Simulation summary

Fe interstitial near the SiO₂/Si(001) interface (model 2), 1.5 Å into the Si from interface 1, bonded to 4 O at charge +2, bonded to 6 Si at charge -2 by HSE06 (remark: one site in one model; one charge is only metastable; includes a wider rearrangement of the stack; its rebonding leaves an atom further out short of a bond; the defect moves or rebonds away from this site) → thermodynamic transition level ε(-1/-2) relative to the Si valence band maximum 2.00 eV, energy from the -1/-2 defect level up to the conduction band minimum of silicon -0.87 eV, trap energy ET − EV for the -1/-2 transition, with respect to the a-SiO₂ valence band 5.76 eV, thermodynamic transition level (-1/-2), energy below the conduction band minimum of amorphous SiO₂ 1.72 eV